Computed values

## Mo₅O₁₂ (space group R-3c, #167)
r2SCAN+U results
D_calc: 3.47 g/cm³

## Ni₃AgAs₃ (space group R-3m, #166)
r2SCAN+rVV10 results
D_calc: 8.06 g/cm³
energy above the convex hull of competing phases: 273 meV/atom
E_coh per atom: 3.87 eV/atom
D(EF): 0.44 per eV per atom

## TiAg₅Hg (space group P2₁/m, #11)
r²SCAN results
D_calc: 10.51 g/cm³
energy above the convex hull of competing phases: 65 meV/atom
E_coh per atom: 2.76 eV/atom
D(EF): 0.36 per eV per atom

## BiVSiO₆ (space group P2₁/c, #14)
r2SCAN+rVV10 results
D_calc: 5.40 g/cm³
energy above the convex hull of competing phases: 51 meV/atom
E_coh per atom: 5.68 eV/atom

## Lu12Mo4Fe18CoAl (space group P-3m1)
r²SCAN results
D_calc: 10.06 g/cm³
energy above the convex hull of competing phases: 37 meV/atom
E_coh per atom: 4.69 eV/atom
D(EF): 0.72 per eV per atom

## Nb₂HgZn₂Al₂Si₂ (space group Cmcm, #63)
r²SCAN results
D_calc: 7.06 g/cm³
energy above the convex hull of competing phases: 73 meV/atom
E_coh per atom: 3.93 eV/atom
D(EF): 0.24 per eV per atom

## hexagonal iron germanide
r²SCAN results
D_calc: 7.27 g/cm³
E_coh per atom: 4.26 eV/atom
D(EF): 0.642 per eV per atom

## Li₈TiTc₁₂N₂₄ (space group P2, #3)
r2SCANh results
D_calc: 6.32 g/cm³
energy above the convex hull of competing phases: 38 meV/atom

## Cu₃VS₃ (space group Cmm2, #35)
r2SCAN+rVV10 results
D_calc: 4.55 g/cm³
energy above the convex hull of competing phases: 112 meV/atom
E_coh per atom: 4.35 eV/atom
D(EF): 0.15 per eV per atom

## KSbO3-type La₃Ir₃O₁₁
r²SCAN results
D_calc: 9.06 g/cm³
energy above the convex hull of competing phases: -14 meV/atom
E_coh per atom: 5.99 eV/atom
D(EF): 0.24 per eV per atom

## Co₅Ir₂Ga (space group Cmmm, #65)
r²SCAN results
D_calc: 12.43 g/cm³
energy above the convex hull of competing phases: 67 meV/atom
E_coh per atom: 5.13 eV/atom
D(EF): 0.72 per eV per atom

## AgNbO₃ (silver niobium oxide) (space group C2/m, #12)
r²SCAN results
D_calc: 5.80 g/cm³
E_coh per atom: 5.66 eV/atom
observed: AgNbO3 (perovskite type): density = 6.782 g/cm³ (X-ray cell volume)

## BiAsS₃ (space group P-3m1, #164)
r2SCAN+rVV10 results
D_calc: 5.37 g/cm³
energy above the convex hull of competing phases: 117 meV/atom
E_coh per atom: 3.16 eV/atom

## Ag₂Zn₃SiAs₄ (space group Pmma, #51)
r2SCAN+rVV10 results
D_calc: 6.11 g/cm³
energy above the convex hull of competing phases: 71 meV/atom
E_coh per atom: 2.96 eV/atom
D(EF): 0.18 per eV per atom

## 2H-cuprous ferrite (space group P6₃/mmc, #194)
r2SCAN+U results
D_calc: 5.48 g/cm³
energy above the convex hull of competing phases: 7 meV/atom
observed: CuFeO2 (delafossite, R-3m): density = 5.52 g/cm³ (calculated from cell of artificial material, X-ray density)

## Fe₂AgGe (space group P-1, #2)
r²SCAN results
D_calc: 8.47 g/cm³
energy above the convex hull of competing phases: 46 meV/atom
E_coh per atom: 4.02 eV/atom
D(EF): 0.35 per eV per atom